Calculations on D022 vanadium trialuminide with r²SCAN yield a density of 3.79 g/cm^3, a signed distance to the hull of all other phases (positive above) of -108 meV/atom, a cohesive energy (E_coh) of 4.20 eV per atom and a DOS at E_F of 0.17 per eV per atom.
When TaSe2 (P-3m1) is measured, the density is 8.569 g/cm³ (1T). Calculations on 1T-tantalum diselenide (space group P-3m1) with r²SCAN+D4 yield a density of 8.35 g/cm^3, a signed distance to the hull of all other phases (positive above) of 34 meV/atom and a DOS at E_F of 0.54 per eV per atom.
Measurements on CaLu2O4 (Pnma) find a density of 8.09 g/cm³ (CaFe2O4 type, single crystal, X-ray diffraction). Calculations on CaLu2O4 (space group Pnma) with r²SCAN yield a density of 8.20 g/cm^3, a signed distance to the hull of all other phases (positive above) of 32 meV/atom and a cohesive energy (E_coh) of 6.80 eV per atom.
With r²SCAN+rVV10, we obtain for YPdZn (space group Pnma) a density of 7.54 g/cm^3, a signed distance to the hull of all other phases (positive above) of -40 meV/atom, a cohesive energy (E_coh) of 4.25 eV per atom and a DOS at E_F of 0.46 per eV per atom.
Calculations on CoMoC2O4N2H8 (space group P21/c) with r²SCAN+rVV10 yield a density of 2.82 g/cm^3, a signed distance to the hull of all other phases (positive above) of 78 meV/atom and a cohesive energy (E_coh) of 4.46 eV per atom.
With r²SCAN+rVV10, we obtain for FeMo7S16 (space group P-6m2) a density of 4.77 g/cm^3, a signed distance to the hull of all other phases (positive above) of 83 meV/atom, a cohesive energy (E_coh) of 4.86 eV per atom and a DOS at E_F of 0.08 per eV per atom.
With r²SCAN, we obtain for Rb3Y(BO3)2 (space group Pnnm) a density of 4.10 g/cm^3, a signed distance to the hull of all other phases (positive above) of -12 meV/atom and a cohesive energy (E_coh) of 5.63 eV per atom.
With r²SCAN, we obtain for V5Au (space group P-3c1) a density of 8.94 g/cm^3, a signed distance to the hull of all other phases (positive above) of -34 meV/atom, a cohesive energy (E_coh) of 4.59 eV per atom and a DOS at E_F of 0.76 per eV per atom.
Calculations on B2 HfCo (space group Pm-3m) with r²SCAN yield a density of 12.39 g/cm^3, a signed distance to the hull of all other phases (positive above) of -169 meV/atom, a cohesive energy (E_coh) of 5.96 eV per atom and a DOS at E_F of 0.38 per eV per atom.
Calculations on Y2W2O7 (space group I41md) (no spin) with r²SCAN yield a density of 8.33 g/cm^3, a cohesive energy (E_coh) of 6.82 eV per atom and a DOS at E_F of 0.047 per eV per atom.
Experiment gives SrAu2Ge2 (I4/mmm) a density of 9.89 g/cm³ (ThCr2Si2 type, X-ray density, X-ray diffraction). With DFT-LDA, we obtain for SrAu2Ge2 (space group I4/mmm) a density of 10.24 g/cm^3, a signed distance to the hull of all other phases (positive above) of 9 meV/atom and a DOS at E_F of 0.31 per eV per atom.
With r²SCAN+rVV10, we obtain for CuInSiTe4 (space group I-4) a density of 5.49 g/cm^3, a signed distance to the hull of all other phases (positive above) of 19 meV/atom and a cohesive energy (E_coh) of 3.29 eV per atom.